DFT results

## In₂O₃(111) (bixbyite, hydroxylated, bridging OH: 3.4 nm⁻²), surface In atom (bonded to 5 O; 1.4 Å below the adsorbate-free surface's top heavy atom) beside reacted HCl (split into Cl (on In) and H (on O)), areal coverage of 0.56 per square nanometer
r²SCAN on r²SCAN+rVV10 geometries results
remark: other products may be lower
In Bader charge (ground state): 1.91 e
Bader charge on In in the core-hole state, including the charge of the hole: 2.32 e